Computed values

1. isolated slab with 5 metal-atom layers built from bulk antipolar Pbca HfO$_{2}$ in the (211) orientation, indexed on a 10.0 × 5.2 × 5.0 Å cell, at +3% biaxial strain, bare: LDA on r2SCAN+rVV10 geometries (remark: not checked against measurements) surface energy (mean of both faces, relative to the equally strained crystal) 1.58 J/m², excess energy over the strain-free bulk monoclinic polymorph (P21/c) 604.7 meV per cation, energy of the corresponding bulk at the same strain with respect to unstrained monoclinic (P21/c) bulk 135.4 meV per cation, magnitude of the vacuum-level step across the film 0.62 eV
2. gas-phase reaction OCHCHCO → CHCHO + CO: CCSD(T)//PBE0-D3(BJ) (remark: not checked against measurements; a species has a lower, rearranged form) molar enthalpy of reaction at 298 K 307.4 kJ mol⁻¹
3. amorphous TiO$_{2}$ film surface with an areal OH density of 4.1/nm², reaction O-H* + Ru(EtCp)(NC4H4) → O-Ru(EtCp)* + pyrrole (Ru(EtCp)(NC4H4) = (ethylcyclopentadienyl)(pyrrolyl)ruthenium), 1.46 nm² cell, gas at 10 Pa: transition-state theory on rev-vdW-DF2//r2SCAN+rVV10 (remark: not checked against measurements; one patch of a glass that a learned potential made; with estimated vibrations) E$_{A}$ (Arrhenius) for volatile product desorption at 250 °C 0.74 eV, lg(k$_{des}$/s⁻¹) for gaseous product desorption, T = 250 °C 9.1
4. homogeneous gas reaction in which SiH(CH₃)₃ and AlCl₃ swap ligands to yield SiHCl(CH₃)₂ and Al(CH₃)Cl₂: PW6B95-D3(BJ)//ωB97X-D3(BJ) (remark: not checked against measurements) enthalpy of the singlet transition state relative to the separated reactants at 298 K 96.5 kJ mol⁻¹
5. Si0.5Ge0.5(100)-(2×1), with one H on each dimer atom, then modified (H replaced by Cl: 6.5 per nm²), recoil ejection of Cl from the surface, kick along the outward normal to the Cl atom, which has 1 Cl-Ge bond to the surface and is outermost, 1.22 nm² cell at 0 K: r2SCAN+rVV10 on r2SCAN geometries (remark: not checked against measurements) frozen-geometry removal energy E$_{rem}$ of neutral Cl 3.67 eV
6. the gas-phase dissociation NEtMe → NEt + CH3, parent molecule: ethylmethylaminyl radical: PBE0-D3(BJ)//ωB97X-D3(BJ) (remark: not checked against measurements) BDE(0 K) 3.11 eV
7. the reaction Ru(chd)(CO)3* → Ru(CO)3* + chd* on Ru(0001) precovered with 7.5 O per nm², 1.59 nm² cell, chd: 1,3-cyclohexadiene: optB88-vdW//rev-vdW-DF2 (remark: the same calculation in rev-vdW-DF2 missed its lab check on clean surfaces' barriers; only an estimate, as no saddle converged) forward activation barrier from the adsorbed reactant 2.27 eV, energy of the activated complex relative to the reactant in the gas phase -0.16 eV
8. MeCpH adsorbed on hydroxylated α-Al2O3(0001), with 15.3 bridging OH per nm², coverage 0.73 per nm², intact: RPBE-D3//r2SCAN+rVV10 (remark: not checked against measurements) E$_{ads}$ (negative for stable adsorption) -0.70 eV
9. interstitial H at the coincidence interface of RhAl(110) with O-terminated α-quartz SiO2(0001), most stable interstitial site, one solute atom per 1.25 nm², matched at 10:6 surface cells, rotated by 0°, SiO2 strained by 0.9% and -1.1%: r²SCAN (remark: not checked against measurements; an idealized interface, with no sites tried inside the SiO2; the partner has distorted) segregation energy referenced to an interstitial site in bulk RhAl (negative values favor segregation) -2.07 eV
10. Ge dangling bond back-bonded to two Ge and one O near the Al$_{2}$O$_{3}$/Ge(001) interface, 0.3 Å into the Ge from interface 2, the lower (001) face of Ge against Al2O3, total charge 0, reaction: Ge-H → bare Ge + H in a nearby bond: HISS (remark: one path at one site in one model; not checked against measurements) forward activation energy 2.22 eV, reverse barrier 0.48 eV, reaction energy, ΔE 1.75 eV
11. hydrogenated amorphous silicon carbon nitride (SiCN:H) with 39 at.% H (model composition Si$_{36}$N$_{22}$C$_{28}$H$_{54}$), one H2O molecule, at one cell's lowest site, centred 2.09 Å from the nearest atom of the undisturbed glass, closest contact H to N 1.90 Å: rev-vdW-DF2 on r2SCAN+rVV10 geometries (remark: not checked against measurements; the glass is a bond-switching model; for the intact gas, which may also react with the glass) solution energy (relative to the free gas, negative if bound) -0.51 eV
12. amorphous indium gallium zinc oxide with an atomic ratio of In:Ga:Zn = 4:1:1, O atom (bonded to 2 In and 2 Zn; 1.69 Å from the defect) at interstitial H (charge -1; as a hydroxyl; nearest metals In at 2.3 Å, Zn at 2.4 Å, In at 2.5 Å, Zn at 2.5 Å and In at 2.7 Å): r²SCAN (remark: such values missed their lab check; a learned potential made the glass; it may ionize in a larger cell; metals trap two of the electrons, and in HSE06 such forms are almost never as stable as charge +1) nuclear quadrupole coupling constant C_Q of ¹⁷O -2.21 MHz, asymmetry η$_{Q}$ of the quadrupole coupling tensor 0.80
13. amorphous indium gallium zinc oxide with an atomic ratio of In:Ga:Zn = 1:3:2, In atom (with a share of the trapped electrons; neighbours O at 2.23, 2.36 and 2.37 Å; nearest metal Ga at 3.01 Å; 3.85 Å from the defect) at interstitial H (charge -1; as a hydroxyl; nearest metals Ga at 2.4 Å, Ga at 2.5 Å, Ga at 2.5 Å, Ga at 2.7 Å and In at 3.3 Å): r²SCAN (remark: not checked against measurements; a learned potential made the glass; it may ionize in a larger cell; metals trap two of the electrons, and in HSE06 such forms are almost never as stable as charge +1; without the cell's charged background, about 0.2 eV higher per unit of positive charge; with the core hole its sign may differ) In 1s binding energy shift without final-state effects, relative to the In average in the defect-free film -0.03 eV, initial-state In 1s core-level shift (CLS) from the same atom's binding energy in the pristine structure -0.66 eV
14. fcc Ir Σ17[001](410) symmetric tilt GB: r²SCAN (remark: this method missed its lab check) grain boundary energy 1.995 J/m², excess volume per unit interface area 0.40 Å
15. dangling bond of Si3≡Si• type near the Si(001)/SiO$_{2}$ interface, 0.8 Å into the Si from interface 2: r²SCAN (remark: one site in one model; shallow levels aren't counted) charge state of lowest formation energy with E$_{F}$ at the silicon valence band edge 0.00 e, equilibrium charge state at E$_{F}$ = E$_{C}$ in Si -1 e
16. Si(100)-(2×1) slab fully H-capped at the dimers, one H per dimer atom, etch step (*Si)2(*SiH)GeH + H2O2(g) → (*Si)(*SiH)GeH(OH) + *Si(OH) (H2O2 breaking the Ge-Si back bond; Ge in place of the reacting Si atom), 1.18 nm² cell: r2SCAN+rVV10 length of the Ge–O bond formed in the reaction, in the product geometry 1.84 Å, length of the Si–O bond formed in the reaction, in the product geometry 1.65 Å